At the r²SCAN level, Ba<sub>5</sub>Ga<sub>5</sub>Sb [P-6m2] shows a reflectance (450 nm) of 48 %, a reflectance (550 nm) of 47 %, a reflectance (633 nm) of 51 % and a reflectance (650 nm) of 52 %. According to r²SCAN, Sc<sub>2</sub>Pd<sub>4</sub>GaSn [R-3m] has an electrons per atom (filled shells, Ga 4p) of 2.5, a band centre from the Fermi level (filled shells, Ga 4p) of -3.19 eV, an electrons per atom (filled shells, Sn 5s) of 1.4, a band centre from the Fermi level (filled shells, Sn 5s) of -8.17 eV, an electrons per atom (filled shells, Sn 5p) of 3.1 and a band centre from the Fermi level (filled shells, Sn 5p) of -3.40 eV. According to r²SCAN, BiRh(SeO<sub>3</sub>)<sub>3</sub> [P2<sub>1</sub>2<sub>1</sub>2<sub>1</sub>] has an electron density of states mass of 1.8 m_e, an effective density of conduction states at 300 K of 6e+19 per cm³, a distance to the next conduction band of 0.09 eV, a hole mass of 17 m_e, a hole density of states mass of 13 m_e and an effective density of valence states at 300 K of 1.2e+21 per cm³. At the r²SCAN level, ScNbPd<sub>14</sub> [P4/mmm] shows a states at the Fermi level per eV per atom of its element (Sc 3d) of 0.34, a states at the Fermi level per eV per atom of its element (Nb 4d) of 1.05 and a states at the Fermi level per eV per atom of its element (Pd 4d) of 0.82. According to r²SCAN, Ti<sub>6</sub>AgIn<sub>5</sub> [Cmmm] has a mean Bader basin volume (Ti) of 13.7 Å³, a mean Bader basin volume (Ag) of 22.9 Å³ and a mean Bader basin volume (In) of 24.5 Å³. According to r²SCAN+rVV10, CsPaP<sub>2</sub> [R-3m] has a hole mass (in the ab plane) of 1.1 m_e and a hole mass (along c) of 2.3 m_e. According to r²SCAN, ordered NiSb<sub>0.75</sub>As<sub>0.25</sub> [P-6m2] has a states at the Fermi level per eV per atom of its element (Ni 3d) of 0.48, a states at the Fermi level per eV per atom of its element (Sb 5s) of 0.076, a states at the Fermi level per eV per atom of its element (Sb 5p) of 0.31, a states at the Fermi level per eV per atom of its element (As 4s) of 0.072 and a states at the Fermi level per eV per atom of its element (As 4p) of 0.38. According to r²SCAN, YNbPd<sub>2</sub>Sn<sub>2</sub> [Pmn2<sub>1</sub>] has a field gradient Vzz (Y) of 1.96 ×10²¹ V/m², a field gradient's asymmetry (Y) of 0.88, a field gradient Vzz (Nb) of 2.53 ×10²¹ V/m², a field gradient's asymmetry (Nb) of 0.94, a quadrupole coupling size (Nb) of 19.6 MHz and a highest NQR line (Nb) of 3.02 MHz.